Simulation summary

Crystal & Case & Method & Remark & O 1s binding energy shift in the initial-state approximation, relative to the O mean in the pristine film [eV] & Initial-state O 1s core-level shift (CLS) from the same atom's binding energy in the pristine structure [eV] \\
\hline
low-density amorphous InGaZnO4 (5.53 g/cm³) & O atom (bonded to 3 In and 1 Ga; 3.08 Å from the defect) at interstitial H (charge -1; as a hydroxyl; nearest metals Zn at 2.4 Å, Zn at 2.4 Å, Ga at 2.5 Å, In at 2.9 Å and Ga at 2.9 Å) & DFT (r2SCAN) & not checked against measurements; a learned potential made the glass; metals trap two of the electrons, and in HSE06 such forms are almost never as stable as charge +1; includes a lasting rearrangement of the glass; without the cell's charged background, about 0.2 eV higher per unit of positive charge; with the core hole its sign may differ & 0.30 & 0.06 \\